DFT results

Ba3SrZr2O8 (space group Amm2), +3% uniaxial strain along [001] | PBE (remark: doubtful) | orientationally averaged effective hole mass (harmonic average) 1.435 m₀
orthorhombic Ti$_2$CaSrO$_6$ (space group Cmmm, orthorhombic), +1% biaxial strain in the (001) plane | r2SCAN | atomic volume 11.8 A^3/atom
In2GaAlSe6 (space group R3), +3% uniaxial strain along [0001] | r2SCAN | strain energy E$_s$ 6.181 meV per atom | σ$_{uniaxial}$ (tensile > 0) 2.869 GPa
rutile GeO$_2$, +6.75% shear strain between [100] and [001] | PBEsol | calculated E$_g$ 1.55 eV [expt.: unstrained GeO2 (rutile, P42/mnm): band gap = 4.68 eV]
tetragonal NiRu$_5$Ta$_2$Ti$_2$ (space group P4mm, tetragonal) | PBEsol | enthalpy of formation -0.40 eV per atom
rhombohedral SnTiCa$_2$O$_6$ (space group R3m, rhombohedral), on the lattice of Pb2TiSnO6 | PBE (remark: doubtful) | mean Ca-site bond distance (CN = 3) 2.426 Å
BiSbS2I2 (space group Pmn21) | HSE06+D3(BJ) | calculated E$_g$ 2.30 eV
ZrPtSSe$_3$, 2D sheet, +0.75% biaxial strain in its plane | PBEsol (remark: doubtful) | electron affinity (EA) 4.82 eV